When a neutral Ti monovacancy (V_Ti) (site 1 of 2) in rhombohedral N2Ti4Zr in R-3m, rhombohedral (28-atom host supercell) is calculated with r²SCAN, the average DOS within approximately ±0.4 eV of the Fermi level is 0.805 states/eV per atom.
We ran PBEsol on tetragonal AlPd2Y3 in P4/mmm, tetragonal and found that its average DOS within approximately ±0.2 eV of the Fermi level is 0.645 states/eV per atom.